We ran r2SCAN+rVV10 on a freestanding ZrO2 membrane with (111) faces and 6 cation layers, derived from the polar oIII polymorph (Pca2_1) (polar c axis, 1×2 supercell, 2 OH⁻ adsorbed on the positive surface and as many H⁺ on the negative, 2 Y substituting for Zr and 1 O vacancy, all per 92 Å² cell, dopants in the central layers) (remark: not checked against measurements) and found that its mean effective co-ordination number of yttrium is 7.15, its mean Y–ligand bond length is 2.326 Å, its average Bader effective charge of Y is 2.25 e, its shortest Y–Y distance is 3.67 Å, its d_min(Y–V_O) is 3.48 Å and its average change in bond vectors far from the dopants is 0.04 Å.
We ran r2SCAN+rVV10 on a freestanding (111)-oriented monoclinic HfO2 (P21/c) thin film with a thickness of 6 cation layers (Y-doped at the slab center, 2 Y on Hf sites and 1 oxygen vacancy per 49 Å², unpassivated) (remark: not checked against measurements) and found that its mean effective co-ordination number of yttrium is 6.2, its mean Y–ligand bond length is 2.258 Å, its average Bader effective charge of Y is 2.23 e, its shortest Y–Y distance is 3.54 Å, its d_min(Y–V_O) is 1.97 Å and its average change in bond vectors far from the dopants is 0.05 Å.